Crystal & Space group & System & Theory & Remark & Result \\
\hline
V6Ni3Pt & Amm2 & at 8 GPa & vdW-DF-C09 & - & average DOS within approximately ±0.2 eV of the Fermi level 0.948 states/eV per atom \\
Ni4Cu3In3 & P2/m, monoclinic & - & HISS & - & average DOS within approximately ±0.2 eV of the Fermi level 0.342 states/eV per atom \\
ScTiPd6 & P4/mmm & +1% biaxial strain in the (001) plane & OFR2 & doubtful & average DOS within approximately ±0.2 eV of the Fermi level 0.511 states/eV per atom \\
Hf4B2GeZn & P-6m2, hexagonal & - & optB88-vdW & - & average DOS within approximately ±0.2 eV of the Fermi level 0.617 states/eV per atom \\
YGaSnSi & P4/mmm, tetragonal & under biaxial strain of +3% in the (110) plane & SG4 & - & average DOS within approximately ±0.2 eV of the Fermi level 0.422 states/eV per atom; strain energy 15.75 meV atom⁻¹; direction-averaged in-plane stress σip (positive for tension) 4.184 GPa \\
ErCoC & P42/mmc & +0.8% uniaxial strain along [100] & r²SCAN & doubtful: the cells may be in different spin or electronic states, so their differences needn't come from the stated change & average DOS within approximately ±0.2 eV of the Fermi level 0.584 states/eV per atom; DOS spin polarization near EF -42.78 %; largest single-site spin moment (m_max) 2.919 Bohr magnetons; strain energy 12.88 meV atom⁻¹; σ (uniaxial, tension positive) 2.717 GPa \\
Ru3Ga2B2 & Cmmm, orthorhombic & ε_[001] = +3.6%, uniaxial & GGA-PBEsol & - & average DOS within approximately ±0.2 eV of the Fermi level 0.537 states/eV per atom; strain energy 9.980 meV atom⁻¹; σ (uniaxial, tension positive) 5.481 GPa \\
titanium digermanide & I4/mmm, tetragonal & - & WC & - & average DOS within approximately ±0.2 eV of the Fermi level 0.920 states/eV per atom; average Fermi velocity 4.245 10⁵ m/s \\
TiWAl6 & C2/m, monoclinic & - & GGA-PBEsol & - & average DOS within approximately ±0.2 eV of the Fermi level 0.243 states/eV per atom \\
Ti4TaCrGe4 & P3m1, trigonal & - & GAM & - & average DOS within approximately ±0.2 eV of the Fermi level 0.670 states/eV per atom; DOS spin polarization near EF -7.03 %; largest single-site spin moment (m_max) 2.625 Bohr magnetons \\
Cd3Sn2Se2Te3 & C2/m, monoclinic & under biaxial strain of -0.75% in the (001) plane & HSE & - & average DOS within approximately ±0.2 eV of the Fermi level 0.043 states/eV per atom; strain energy 0.753 meV atom⁻¹; direction-averaged in-plane stress σip (positive for tension) -0.585 GPa \\
Mn2CoSi & F-43m, cubic & - & GGA-PBEsol & - & average DOS within approximately ±0.2 eV of the Fermi level 0.772 states/eV per atom; average Fermi velocity 1.355 10⁵ m/s; DOS spin polarization near EF 97.55 %; largest single-site spin moment (m_max) 2.495 Bohr magnetons \\
Cs2AgGeBr5Cl & I4mm, tetragonal & constrained to the Cs2AgPbBr5Cl lattice & LDA & - & average DOS within approximately ±0.2 eV of the Fermi level 0.139 states/eV per atom \\
IrCo & Pm-3m, cubic & constrained to the IrAl lattice & GGA-PBEsol & - & average DOS within approximately ±0.2 eV of the Fermi level 2.120 states/eV per atom; average Fermi velocity 2.619 10⁵ m/s; DOS spin polarization near EF -22.58 %; elastic constant C11 64.83 GPa; elastic constant C12 215.3 GPa; elastic constant C44 139.3 GPa \\
Pt7Pd & Fm-3m, cubic & P = 3 GPa & optB86b-vdW & - & average DOS within approximately ±0.2 eV of the Fermi level 1.872 states/eV per atom \\
TaNi & Pm-3m, cubic & - & HISS & doubtful: a missing or small moment may come from starting with too little spin, or none & average DOS within approximately ±0.2 eV of the Fermi level 1.228 states/eV per atom; average Fermi velocity 3.585 10⁵ m/s \\
Sc3Ni2Ag3 & P-62m, hexagonal & - & GGA-PBEsol & - & average DOS within approximately ±0.2 eV of the Fermi level 0.694 states/eV per atom; polycrystalline shear modulus in the Voigt-Reuss-Hill approximation 40.55 GPa; aggregate Young's modulus Y (VRH) 107.8 GPa; elastic constant C11 172.7 GPa; elastic constant C12 86.79 GPa; elastic constant C13 79.03 GPa \\
Y4Ir3Au & P4/mmm, tetragonal & P = 6 GPa & LDA & doubtful & average DOS within approximately ±0.2 eV of the Fermi level 0.431 states/eV per atom \\
Ti3Co2Au3 & P-62m, hexagonal & applied [11-20]–[0001] shear of +3.38% & HSE & - & average DOS within approximately ±0.2 eV of the Fermi level 0.450 states/eV per atom \\
Ag5Cu3 & P4/mmm, tetragonal & - & r²SCAN & - & average DOS within approximately ±0.2 eV of the Fermi level 0.264 states/eV per atom \\
Mo3Rh2Cu3 & R32 & - & r²SCAN & - & average DOS within approximately ±0.2 eV of the Fermi level 0.735 states/eV per atom \\
BaSrNi2Sn2 & Cm & - & MS0 & - & average DOS within approximately ±0.2 eV of the Fermi level 0.564 states/eV per atom \\
Zr2Al3 & Fdd2 & -1% biaxial strain in the (001) plane & rVV10 & - & average DOS within approximately ±0.2 eV of the Fermi level 0.570 states/eV per atom; strain energy 2.715 meV atom⁻¹; direction-averaged in-plane stress σip (positive for tension) -2.457 GPa \\
GaSb2Se & R3m, rhombohedral & applied [0001]–[11-20] shear of +1.8% & GAM & - & average DOS within approximately ±0.2 eV of the Fermi level 0.411 states/eV per atom; average Fermi velocity 5.320 10⁵ m/s \\
Ta2Zn & Fmmm, orthorhombic & ε_[010] = +1%, uniaxial & r²SCAN & - & average DOS within approximately ±0.2 eV of the Fermi level 0.695 states/eV per atom; average Fermi velocity 4.656 10⁵ m/s; strain energy 0.981 meV atom⁻¹; σ (uniaxial, tension positive) 1.704 GPa \\
TiCu4 & I4/m, tetragonal & - & GGA-PBEsol & - & average DOS within approximately ±0.2 eV of the Fermi level 0.514 states/eV per atom \\
HfPdAg & I4mm, tetragonal & - & rMS-RPBEl & - & average DOS within approximately ±0.2 eV of the Fermi level 0.348 states/eV per atom; average Fermi velocity 5.568 10⁵ m/s \\
Ni3P2 & P-4m2, tetragonal & - & r²SCAN & - & average DOS within approximately ±0.2 eV of the Fermi level 0.712 states/eV per atom \\
V2W5 & C2/m, monoclinic & - & LDA & - & average DOS within approximately ±0.2 eV of the Fermi level 0.449 states/eV per atom \\
TaCo & Immm & - & r²SCAN & - & average DOS within approximately ±0.2 eV of the Fermi level 0.697 states/eV per atom; polycrystalline shear modulus in the Voigt-Reuss-Hill approximation 86.79 GPa; aggregate Young's modulus Y (VRH) 233.1 GPa; total energy with respect to the Pnma structure 50.26 meV atom⁻¹; Poisson's ratio from the Hill-averaged bulk and shear moduli 0.343; longitudinal acoustic velocity (polycrystalline average) 5.081 km/s \\
MoRu2Ni & P4/mmm, tetragonal & ε_[100] = +0.8%, uniaxial & OFR2 & - & average DOS within approximately ±0.2 eV of the Fermi level 0.671 states/eV per atom; average Fermi velocity 4.549 10⁵ m/s \\
Ta2W3C2N3 & Amm2, orthorhombic & (010) biaxial strain, ε∥ = -4.5%, ε⊥ = 0 & r²SCAN & - & average DOS within approximately ±0.2 eV of the Fermi level 0.166 states/eV per atom; strain energy 150.1 meV atom⁻¹; direction-averaged in-plane stress σip (positive for tension) -55.49 GPa \\